Calculations on clinocervantite (SbO2) with LAK (remark: doubtful: it includes the strain energy of another functional's geometry) yield a heat of formation of -1.67 eV/atom. Measurements on Sb2O4 (orthorhombic, Pna21) find a formation enthalpy of -908 kJ/mol.